When Zr diffusion along the coincidence interface of Cu(111) with C-terminated 3C-SiC(-1-1-1) (matched at 13:9 surface cells, rotated by 13.9°, SiC strained by -1.4% and -1.4%) is calculated with DFT (PBEsol) (remark: the same calculation in r2SCAN missed its lab check; an idealized interface), the substitutional Zr energy relative to the most stable Zr site there is 0.00 eV and the relative energy of the substitutional Zr–vacancy pair on Cu sites, referenced to the most stable Zr state there is 0.20 eV.